We ran PET-OMat-S (machine-learned potential) on Al_As (site 1 of 2) in La₅As₄S (space group No. 69) (1 in 12) and found that its ΔE_sub is 3.40 eV.